K1 P1 Ru1 (P4/nmm)
functional: r²SCAN+rVV10
compression modulus: 22 GPa

dititanium nitride (P4/nmm)
functional: r2SCAN meta-GGA
compression modulus: 202 GPa

magnesium hexafluorogermanate (R-3)
functional: r²SCAN+rVV10
compression modulus: 38 GPa

Ni3 Sb2 Te2 (Cm)
functional: DFT (PBEsol)
compression modulus: 93 GPa

Ti4Ge3Si (P21/m)
functional: r2SCAN meta-GGA
compression modulus: 141 GPa

ZrWTc2 (Fm-3m)
functional: r2SCAN meta-GGA
compression modulus: 251 GPa

CsCrF4 (P-62m)
functional: r²SCAN+U
compression modulus: 36 GPa

Fe2 O9 S2 (C2/m)
functional: r²SCAN+U
compression modulus: 57 GPa